Formula & Symmetry & Case & Theory & Remark & Result \\
\hline
polar o-phase (Pca21) Hf$_{0.5}$Zr$_{0.5}$O$_{2}$ (111) layer between two grounded Pt (111) contacts & - & 6 cation planes thick, ordered alloy, fcc Pt strained to fit the film, abrupt single-domain model, polarization counted from cubic fluorite, with La in place of all the outermost cations and 1/2 O removed for each outermost cation at its top interface, polarized away from the top interface, at the interface that the polarization points toward & r2SCAN+rVV10 & not checked against measurements & distance from the film's outermost cations to the electrode's first plane 2.79 Å; buckling of the electrode's first plane 0.31 Å; Bader charge of the nearer half of the electrode -1.39 e/nm²; mean Bader charge of the film's outermost O -1.22 e; greatest height of the film's O beyond its outermost cations 0.85 Å \\
GaN(0001)-(2×2) with N_ad atoms on an otherwise H-covered surface & - & reaction OH* + H* → H2O(g) (recombinative desorption) at an adatom and the nearest rest atom (N-H and Ga-OH), lateral cell area of 1.05 nm² & rev-vdW-DF2//r2SCAN+rVV10 & r2SCAN+rVV10 missed its lab check on barriers; the saddle may be that of another motion & activation barrier 2.45 eV \\
polar Pca2₁ phase of ZrO$_{2}$ with 6.25 cat.% Ge and 6.25 cat.% Ce & - & stress-free, one Zr$_{28}$Ge$_{2}$Ce$_{2}$O$_{64}$ SQS, monodomain, 1 = long axis, 3 = polarization direction with fluorite as the nonpolar reference & DFT-PBEsol & not checked against measurements & elastic constant C11 286 GPa; elastic constant C22 351 GPa; elastic constant C33 361 GPa; elastic constant C23 129 GPa; elastic constant C13 107 GPa; elastic constant C12 117 GPa \\
gaseous V(SiMe3)Cl3 & - & name: trichloro(trimethylsilyl)vanadium & ωB97X-D3(BJ) & - & Hirshfeld charge on the V atom 0.26 e; Hirshfeld charge on the trimethylsilyl ligand 0.13 e; least positive Hirshfeld charge on one Cl atom -0.14 e; most positive Hirshfeld charge on one Cl atom -0.10 e; Hirshfeld spin population on the V atom 1.02; Hirshfeld spin population on the trimethylsilyl ligand -0.07 \\
solid Al(C8H11N2)2(Me) (C8H11N2 has SMILES CC(C)N=Cc1ccc[n-]1) & - & 8 formula units per primitive cell of the P21/c molecular crystal & rev-vdW-DF2 & this method missed its lab check on differences between like compounds; this functional's sublimation energies depend on the pseudopotentials & static sublimation energy (no vibrations) 135.7 kJ/mol; sublimation enthalpy at 298 K (estimated as the static energy minus 2RT) 130.8 kJ/mol; energy to separate the crystal into unrelaxed molecules 140.9 kJ/mol; energy change of a free molecule on relaxing from its shape in the crystal -5.2 kJ/mol \\
dissociation of adsorbed cyclo[CH(O)CHCHCHCH] into cyclo[CCHCH(O)CHCH]* and H* on Ir(100) & - & - & harmonic transition-state theory on optB88-vdW//rev-vdW-DF2 & the same calculation in rev-vdW-DF2 missed its lab check on barriers & log10 of the forward rate constant in s⁻¹ (200 °C) 4.4; log10 of the forward rate constant in s⁻¹ (300 °C) 6.0; log10 of the forward rate constant in s⁻¹ (400 °C) 7.1; log10 of the backward rate constant in s⁻¹ (300 °C, per site at unit coverages) 8.0 \\
HfO2 & Pca21 & polar orthorhombic structure, axes b < c < a, in tension along [010], other stresses relaxed & RPBE & the same calculation in r2SCAN missed its lab check & ideal tensile strength (first peak of the true stress) 34.2 GPa \\
gaseous SnCp2 & - & name: bis(cyclopentadienyl)tin & binary-encounter-Bethe (BEB) theory on G0W0 levels//ωB97X-D3(BJ) & not checked against measurements & electron-impact ionization rate coefficient (Maxwellian electrons, kT = 2 eV) 1.8e-15 m³/s; electron-impact ionization rate coefficient (Maxwellian electrons, kT = 3 eV) 1.1e-14 m³/s; electron-impact ionization rate coefficient (Maxwellian electrons, kT = 5 eV) 5.5e-14 m³/s; electron-impact ionization rate coefficient (Maxwellian electrons, kT = 10 eV) 2.4e-13 m³/s \\
an intermediate of the gas-phase ligand exchange Mo((CH3)3CN)2(N(CH3)2)2 + AlH3 → MoH((CH3)3CN)2(N(CH3)2) + AlH2(N(CH3)2) & - & singlet, with both the old and the new bonds & PBE0-D3(BJ)//ωB97X-D3(BJ) & not checked against measurements & enthalpy at 298 K relative to the separated reactants -148.6 kJ/mol \\
Ge(111) with each topmost Ge atom capped by a single H & - & band of the Ge-H stretch of GeH bonded to three Ge (5 modes per cell) at the reacting site before the step Ge-H* + SiMe3(NMe2) → Ge-SiMe3* + HNMe2, A$_{cell}$ = 1.2 nm² & DFT-PBEsol & - & harmonic wavenumber (intensity-weighted mean) 1991 cm-1 \\
H* on Cl-precovered, Si-terminated tetragonal WSi$_{2}$(112) (8.0 Cl/nm²) & - & lateral cell area: 1.24 nm² & rev-vdW-DF2 & the surface itself rearranges; the layer rearranges into a lower form than its reference; may include a further rebuilding of the surface & net Bader charge on the adsorbate -0.63 e; work function change on adsorption 0.00 eV; highest harmonic wavenumber of the adsorbate 1645 cm-1 \\
one Ir interstitial in phosphorus-doped silica glass with one P per eight Si & - & charge state +3, E$_{F}$ at midgap, averaged over the lowest-energy site of each cell & r2SCAN+rVV10 on r2SCAN geometries & not checked against measurements; the glass is a bond-switching model & solution energy (against bulk Ir) 10.27 eV; solution energy (against a free Ir atom) 2.69 eV \\
reaction AlH3(N(CH3)3)* → AlH2(N(CH3)3)* + H* on Al/Ni-terminated NiAl(110) precovered with 3.7 (Cp) per nm² & - & lateral cell area: 1.64 nm² & harmonic transition-state theory on RPBE//rev-vdW-DF2 & the layer rearranges into a higher form than its reference, and a lower one may exist; may be too fast, as any rise to the separated fragments isn't counted & log10 of the reaction probability per collision from the gas (300 °C, if the layer doesn't block it) -7.8 \\
N on O's site near the interface of monoclinic HfO2(001) on amorphous SiO2 & - & interface 2, 0.5 Å deep in monoclinic HfO$_{2}$, coordination 2 Hf + 1 Si & TASK & one site in one model; involves a charge at which the stack's own anions bond to each other; the same calculation in HSE06 missed its lab check & transition level above valence band of monoclinic HfO2 (+2/+1) 0.37 eV; transition level above valence band of monoclinic HfO2 (+1/0) 0.48 eV \\
amorphous oxide with a metal composition of In:Ga:Zn = 1:3:6 & - & 84 O atoms, no defects, quench #7 & DFT-r2SCAN & not checked against measurements; a learned potential made the glass & mean initial-state O 1s binding-energy shift (of the 14 bonded to 2 Ga and 1 Zn, relative to the mean of all) 0.16 eV; mean initial-state O 1s binding-energy shift (of the 3 bonded to 3 Ga, relative to the mean of all) 0.43 eV; mean initial-state O 1s binding-energy shift (of the 12 bonded to 1 Ga and 2 Zn, relative to the mean of all) -0.16 eV; mean initial-state O 1s binding-energy shift (of the 15 bonded to 1 Ga and 3 Zn, relative to the mean of all) 0.21 eV; mean initial-state O 1s binding-energy shift (of the 12 bonded to 1 In, 1 Ga and 1 Zn, relative to the mean of all) -0.18 eV; mean initial-state O 1s binding-energy shift (of the 5 bonded to 1 In, 1 Ga and 2 Zn, relative to the mean of all) 0.20 eV \\
reaction NiCp(NO)* → Ni(NO)* + (Cp)* on Ni-terminated δ-Ni2Si(100) (axes b < a < c) precovered with 3.8 Cl per nm² & - & lateral cell area: 1.05 nm² & optB88-vdW//rev-vdW-DF2 & the same calculation in rev-vdW-DF2 missed its lab check on clean surfaces' barriers; the layer rearranges into a higher form than its reference, and a lower one may exist; an adsorbate's ring lies on the surface, and has nearly left its metal; the barrier may be too high, as the path starts above the reactants' lowest state & activation barrier from the adsorbed reactant 1.19 eV \\
cristobalite-like germanium diselenide & No. 122 & platinum replacing germanium & r2SCAN+rVV10 with HSE06 band edges & spin-orbit coupling matters here, and is left out; less sure for a partly filled d or f shell; a charge may not be stable; an unsure finite-size correction & transition level above valence band (-3/-4) 2.34 eV; transition level below conduction band (-3/-4) 0.04 eV \\
Ge-doped AlAs (F-43m, 6.8×10²⁰ cm⁻³, 3.12% of As sites substituted) & - & periodic arrangement of neutral dopant atoms, cell size and shape as in the undoped r2SCAN bulk & DFT-r2SCAN & not checked against measurements & mean linear lattice strain if the cell were freed 0.068 %; linear lattice strain per dopant density 1.00 Å³; calculated change in the band gap from the dopants' lattice strain alone 0.003 eV \\
orthorhombic Hf$_{0.5}$Zr$_{0.5}$O$_{2}$ MIM structure (W(001) electrodes, O excess of 6.0 atoms/nm²) & - & O vacancy (1.4 Å outside the electrode's outer plane that the polarization points away from; nearest its centre are O at 0.1 Å, W at 2.1 Å and Hf at 2.1 Å) in a stack & PBEsol on r2SCAN geometries & atoms' shifts narrowly missed their lab check; one small model of the interface; the stack has a lower, rebuilt form; atoms move off their sites; the defect has rebonded away from its first site & initial-state O 1s binding-energy shift caused by the defect (one atom 3.1 Å from the defect's centre) 0.25 eV; initial-state O 1s binding-energy shift caused by the defect (one atom 3.3 Å from the defect's centre) 0.05 eV; initial-state W 4f binding-energy shift caused by the defect (mean over 2 atoms 3.4 Å from the defect's centre) 0.06 eV; initial-state Hf 4f binding-energy shift caused by the defect (one atom 3.5 Å from the defect's centre, the lower in value of 2 sorts there) 0.05 eV; initial-state Hf 4f binding-energy shift caused by the defect (one atom 3.5 Å from the defect's centre, the higher in value of 2 sorts there) 0.11 eV; initial-state O 1s binding-energy shift caused by the defect (mean over 2 atoms 3.5 Å from the defect's centre, the lower in value of 2 sorts there) 0.00 eV \\
reaction of Sn(CH$_{3}$)$_{4}$ with HI to form Sn(CH$_{3}$)$_{3}$I and CH$_{4}$ in the gas phase & - & - & ωB97M-V//ωB97X-D3(BJ) & - & Eckart tunneling factor at the highest transition state (100 °C) 2.5; Eckart tunneling factor at the highest transition state (200 °C) 1.7; Eckart tunneling factor at the highest transition state (300 °C) 1.4; Eckart tunneling factor at the highest transition state (400 °C) 1.3 \\
In-Ga-O in the amorphous phase (In:Ga at. ratio 3:1) & - & O atom (bonded to 3 In; 3.38 Å from the defect) at an O vacancy holding one H (charge -1; as H on metal; the missing O was bonded to 2 In and 2 Ga; nearest metals Ga at 1.8 Å, In at 2.3 Å, In at 2.6 Å, Ga at 3.4 Å and Ga at 3.5 Å) & HSE06 on r2SCAN geometries & such values missed their lab check; a learned potential made the glass; the structure isn't a minimum in HSE06; it may ionize in a larger cell; metals trap two of the electrons, and in HSE06 such forms are almost never as stable as charge +1; includes a lasting rearrangement of the glass & quadrupole coupling C_Q of ¹⁷O 4.81 MHz \\
2H-tungsten diselenide & No. 194 & complex formed by chlorine replacing selenium and hydrogen in an interstitial position, 2H polytype, at the measured lattice, charge 0, Cs symmetry, local vibrational mode: the 3rd highest of 3, a bend or wag of H across its bonds to W and Cl & DFT-r2SCAN & - & isotope shift of the harmonic wavenumber (D in place of the defect's H) -182.5 cm-1; harmonic H/D wavenumber ratio (D in place of the defect's H) 1.384 \\
beta-Ga2O3 & C2/m & Ge on Ga's site next to N on O's site, charge 0, at a 4-fold site of Ga and a 4-fold site of O, Cs symmetry & DFT-r2SCAN & - & bond length N-Ge (at the defect) 1.787 Å; net spin moment 0 μB \\
ordered Hf$_{0.5}$Zr$_{0.5}$O$_{2}$ & No. 2 & lithium replacing zirconium, chemically ordered alloy & DFT-HSE06 & - & highest stable charge 1 e; lowest stable charge -3 e \\
Ga-Zn-O in the amorphous phase (Ga:Zn at. ratio 1:2) & - & Ga atom (bonded to 4 O at 1.83 to 1.88 Å) (the higher in coupling of 2 such), no defects, quench #6 & LAK on r2SCAN geometries & such values missed their lab check; a learned potential made the glass; the sign means little, as η is near 1 & quadrupole coupling C_Q of ⁷¹Ga 12.3 MHz \\
P21/c monoclinic phase of ZrO$_{2}$ with Al dopants at 12.5% of cation sites and charge-neutralizing O vacancies at 3.12% of sites & - & epitaxially strained to the (111) plane of the polar phase at +2% biaxial strain, in its own lowest-energy orientation, single Zr$_{28}$Al$_{4}$O$_{62}$ SQS & DFT-r2SCAN & not checked against measurements; the polar phase is strongly distorted & energy relative to the polar Pca21 film 18.3 meV per formula unit \\
gaseous ZrH2 & - & name: zirconium dihydride & binary-encounter-Bethe (BEB) theory on G0W0 levels//ωB97X-D3(BJ) & not checked against measurements & electron-impact ionization rate coefficient (Maxwellian electrons, kT = 2 eV) 1.1e-15 m³/s; electron-impact ionization rate coefficient (Maxwellian electrons, kT = 3 eV) 5.7e-15 m³/s; electron-impact ionization rate coefficient (Maxwellian electrons, kT = 5 eV) 2.4e-14 m³/s; electron-impact ionization rate coefficient (Maxwellian electrons, kT = 10 eV) 8.3e-14 m³/s \\
CH$_{2}$CHCCH* → CH$_{2}$CHCC* + H* on the Al-terminated Ni$_{2}$Al$_{3}$(10$\bar{1}$1) surface & - & - & r2SCAN+rVV10//rev-vdW-DF2 & not checked against measurements & reaction energy (each species adsorbed separately) 0.37 eV \\
protonolysis channel of the gas-phase Al(CH$_{3}$)$_{2}$Cl + CH$_{3}$CH(CH$_{3}$)OH reaction leading to Al(CH$_{3}$CH(CH$_{3}$)O)(CH$_{3}$)Cl + CH$_{4}$ & - & - & ωB97X-D3(BJ) & - & Al-O distance (new bond in the first product) 1.68 Å; Al-O Mayer bond order (new bond in the first product) 1.22; Hirshfeld charge on the Al in the first product 0.60 e; H-C distance (new bond in the second product) 1.10 Å; H-C Mayer bond order (new bond in the second product) 1.00 \\
rearranged form of amorphous Al2O3 with F & - & one impact of a neutral 25 eV Ar atom, incident along the normal, on a line that passes 1.32 Å from F 0.7 Å above the top and 1.45 Å from Al 0.5 Å below the top, slab at 0 K, at the moment of the greatest force on the projectile & HSE06 on r2SCAN geometries & not checked against measurements; one trajectory, not a mean; a learned potential made the glass & potential energy (relative to the slab at rest and the projectile far away) 8.08 eV \\
PtAl2 & Fm-3m & antisite disorder, long-range order parameter 0.74, where 1 is ordered and 0 random & LDA on PBEsol geometries & - & density of states at the Fermi level 0.38 states/(eV atom); energy above the perfect crystal 0.208 eV/atom \\
In–O scission in In$_{2}$O$_{3}$ by NH$_{2}$OH(aq) (attacking atom: O, cluster model: In(OH)$_{2}$(H$_{2}$O)-OIn(OH)$_{2}$(H$_{2}$O)) & - & 3 extra explicit H2O, [etchant] = 1 M, incoming ligand coordinates to the metal first & r2SCAN-D4/SMD//B3LYP-D4 & this method missed its lab check; the metal has fewer neighbors than in many solids, so may react far more easily than its film; the metal may hold too few waters; ωB97M-V's barriers on metals are below measured ones; forms with a further bridge, which can be much lower, were left out & Gibbs energy barrier at 25 °C (largest rise from the reactants or any minimum reached first) 47.3 kJ/mol \\